Simulation summary

PBE run on (11-20) CdBeSeTe surface [P3m1], 12.5 Å thick layer finished: ionization potential = 5.47 eV